Computed values

1. a-InGaZnO4 (low density, 5.53 g/cc), O atom (bonded to 1 In, 1 Ga and 1 Zn; 2.71 Å from the defect) at an O vacancy (charge 0; the missing O was bonded to 3 In and 1 Ga; nearest metals In at 1.7 Å, Ga at 1.8 Å, In at 2.4 Å, In at 2.6 Å and Zn at 3.3 Å): LAK on r²SCAN geometries (remark: such values missed their lab check; a learned potential made the glass) quadrupole coupling C_Q of ¹⁷O 4.59 MHz